crystal, case, theory, remark, result
bare Ir(111), "etch step HBr(g) → Br (on 3 Ir) + H (on 1 Ir) (HBr breaking its H-Br bond), 1.02 nm² cell", r2SCAN+rVV10, -, zero-point correction to the reaction energy (from the separated reactants to the product) 0.04 eV
a-HfO2, "reaction Hf-O + HF → Hf-F + H-O of one molecule with one Hf-O bond, at one 1.92 Å bond selected for low transition-state and product energies, attacked Hf coordinated by 7 O, leaving O by 2 Hf, Hf–O–Hf angle 113°", r2SCAN+rVV10, a learned potential made the glass; other bonds change too; the molecule falls apart with no barrier; the attacked bond doesn't fully break, zero-point correction to the reaction energy (from the free gas and the empty glass) 0.11 eV
"4H-SiC(0001), with one H on each top Si atom", "etch step (*C)3SiH + OH(g) → (*C)3Si• + H2O(g) (OH• taking H), 0.98 nm² cell", r2SCAN+rVV10, on the hexagonally stacked one of this polytype's two terraces, zero-point correction to the reaction energy (from the separated reactants to the separated products) 0.11 eV
(2×1) Si(100) with one hydrogen atom chemisorbed on each atom of the surface dimers, "etch step (*Si)2(*SiH)SiBr + HCl(g) → (*Si)2SiBrCl + *SiH2 (HCl breaking the Si-Si dimer bond), simulation cell of 1.18 nm²", r2SCAN+rVV10, -, zero-point correction to the reaction energy (from the separated reactants to the product) 0.08 eV
H-covered Ge(111), "reaction SiHSiH3(g) + H* → SiH2(SiH3)* (insertion in a surface bond) at a surface Ge atom, A = 1.25 nm² per surface cell", r2SCAN+rVV10, a structure isn't fully relaxed, zero-point correction to the reaction energy (from the separated reactants to the product) 0.13 eV
amorphous SiO2 with 4.1 Si-CH3 per nm², "etch step (*O)3Si(CH3) + HCl(g) → (*O)2SiCl(CH3) + *OH (HCl breaking the Si-O back bond), at the Si that starts bonded to O at 1.61, O at 1.64, O at 1.66 and C at 1.84 Å, whose 1.66 Å bond breaks, 1.45 nm² cell", r2SCAN+rVV10, may include the release of crowding strain; one patch of a glass that a learned potential made; one site of one small amorphous model, zero-point correction to the reaction energy (from the separated reactants to the product) 0.12 eV
amorphous InGaZnO4 with 6.9 OH/nm², "reaction O-H* + O-Zr(NMe2)3* → (O)2Zr(NMe2)2* + HNMe2 (later ligand exchange; following O-H* + Zr(NMe2)4 → O-Zr(NMe2)3* + HNMe2; the grafted Zr is bonded to one O and one OH of the surface), A = 1.16 nm² per surface cell", r2SCAN+rVV10, may be largely strain; one patch of a glass that a learned potential made; other bonds change too, zero-point correction to the reaction energy (to the separated products) -0.02 eV
otherwise clean Si(001)-2×1, "reaction Br* + H* → HBr(g) (recombinative desorption) at neighbouring atoms of two dimers in one row (Ge-Br and Ge-H), 2.36 nm² cell", r2SCAN+rVV10, "a state with two lone dangling bonds may have a lower, spin-polarized form", zero-point correction to the reaction energy (to the separated products) -0.08 eV